First-principles data

[PBEsol] YZnBC (space group P4/nmm): lowest zone-center optical phonon frequency (negative if imaginary) = 111.5 cm-1, basal-plane resistivity due to electron-phonon scattering at room temperature = 23.44 micro-ohm cm, c-axis electron-phonon resistivity at room temperature = 21.36 micro-ohm cm, λ = 0.536, electron mean free path λ (300 K) = 6.560 nm
[CHGNet 0.3.0 (machine-learned potential)] hexagonal Ti3Co2Ir3 (space group P-62m): lowest zone-center optical phonon frequency (negative if imaginary) = 46.29 cm-1